Simulation summary

Q: What does r2SCAN give for BaO (barium monoxide) (P4/nmm)?
A: The theoretical E$_g$^dir is 3.961 eV.
When BaO (NaCl type, Fm-3m) is measured, the smallest direct gap is 3.98 eV (single crystal, 2 K, direct gap at X point).

Task: estimate the PBE result for Ge1 O4 Si1 (C2) (under biaxial strain of +1% in the (010) plane).
Answer: theoretical E$_g$^dir 3.832 eV

Task: estimate the LAK result for Ga1 In1 Te4 Zn1 (C2).
Answer: theoretical E$_g$^dir 1.606 eV

Task: estimate the HSE06@PBE result for ZrSn3O8 (P3m1).
Answer: theoretical E$_g$^dir 3.942 eV